Simulation summary

| formula | functional | magnetic moment per atom [μ_B/atom] |
|---|---|---|
| cubic CsK₂Sb | DFT-r2SCAN | 0.00 |